Compound & Space group & Method & Bi 6s electron count per atom (filled states) & Bismuth 6s band centre (filled states only, valence band top at zero) [eV] & Bi 6p electron count per atom (filled states) & Bismuth 6p band centre (filled states only, valence band top at zero) [eV] & Cu 3d electron count per atom (filled states) & Copper 3d band centre (filled states only, valence band top at zero) [eV] \\
\hline
BSCCO-2212 (Bi-2212) & Ccc2, No. 37 & r2SCAN+U+rVV10 & 1.6 & -10.57 & 1.6 & -5.23 & 9.2 & -4.06 \\